Computed values

r²SCAN run on Li₄CdP₂ in #166, (11-20)-oriented surface, 8.7-Å-thick slab finished: conduction band minimum below the vacuum level = 3.13 eV
HSE06@PBE run on tungsten sulfide selenide in #12, 2D form, 2 ML finished: ionization potential = 5.28 eV
GGA-PBE run on TiWTaC₃ in #107, substitutional zirconium on the tantalum site, substitution level 1/5 finished: lattice parameter along the a axis = 3.117 Å, cell parameter along the c axis = 13.26 Å, ⟨d⟩ from the doped site to its 6 NNs = 2.253 Å, volumetric strain based on volume per atom = 0.931 %
PET-MAD-S 1.6 (machine-learned potential) run on Pd₂GeSi in #4 finished: formation energy from the elements = -0.32 eV/atom